Simulation summary

Within r2SCAN, on the structure from r2SCAN+rVV10, zinc-blende SnSi is found to have an ε∞ (r2SCAN) of 14.55. Cd2Sn2GeTe3Se2 in R3m was studied in r2SCAN, on the structure from r2SCANh, where its ε∞ (r2SCAN) equals 16.48. Within r2SCAN, on the structure from HSEsol, BaYSbS4 in Pnma is found to have an ε∞ (r2SCAN) of 7.28. AgIrS2 in R-3m was studied in r2SCAN, on the structure from HSE06, where its ε∞ (r2SCAN) equals 10.61. Within r2SCAN, on the structure from HSE06+D3, AgGa2P5 in I-42m is found to have an ε∞ (r2SCAN) of 12.45. Within r2SCAN, on the structure from HSE06, Zn2HfTiN4 in Pmn21 is found to have an ε∞ (r2SCAN) of 6.58. Within r2SCAN, on the structure from HSE06+D3, Sb2OSe2 in C2/m is found to have an ε∞ (r2SCAN) of 11.45. Within r2SCAN, on the structure from r2SCANh, Ge5Si in C2221 is found to have an ε∞ (r2SCAN) of 23.64. Within r2SCAN, on the structure from HSE06, CsTl4InAl4Ge5O20 in P-4 is found to have an ε∞ (r2SCAN) of 2.84. Nd3AlSe6 in Cmc21 was studied in r2SCAN, on the structure from HSEsol, where its ε∞ (r2SCAN) equals 6.73. Within r2SCAN, on the structure from r2SCANh, InGa4Al5Sb8As2 in P2 is found to have an ε∞ (r2SCAN) of 11.94. Li2CaSnGeTe4 in Cm was studied in r2SCAN, on the structure from r2SCANh, where its ε∞ (r2SCAN) equals 11.38.